Zr(CH3O)(MeCp)2(CH2) adsorbed on Si-terminated ZrSi2(021) (axes c < a < b) was studied in r2SCAN+rVV10//rev-vdW-DF2 (remark: the same calculation in rev-vdW-DF2 missed its lab check), where its formation energy (against Zr(s), CH4(g), H2O(g) and H2(g)) equals 10.86 eV.
Within PBE0-D3(BJ)//ωB97X-D3(BJ), the gas-phase conversion of MoF₅ to Mo(HCOO)F₄ via protonolysis by HCOOH with release of HF (remark: the same calculation in ωB97M-V missed its lab check on transition metals' reaction enthalpies) is found to have a reaction enthalpy at 298 K of -17.7 kJ/mol.